* bare TiN(100) vs. a-SiO$_2$, σ(OH) = 4.1 nm⁻², initial uptake of Mo(C6H6)2 after the inhibitor bis(dimethylamino)dimethylsilane (100 Pa; a layer with a one-molecule gap in each cell wherever it stays), precursor pressure of 10 Pa: transition-state theory on r2SCAN+rVV10 (no better than guessing on published processes) (remark: this method missed its lab check on sticking probabilities; first steps on ideal surfaces, not a film's selectivity; one patch of a glass that a learned potential made; the limits are for a further step that takes 1 s or no time; the slab has a lower form; this approach missed its lab check on selectivity; uptake on SiO2 is rough; uptake on TiN(100) is rough) lower-bound log₁₀ uptake-rate ratio, TiN(100)/SiO$_2$, at 350 °C 8.7, upper limit of the base-10 logarithm of the uptake rate on TiN(100) relative to SiO$_2$ at 350 °C 9.9